Simulation summary

We ran BLYP on Ru3Ir (space group Pmm2) and found that its volume is 14.6 Å³/atom.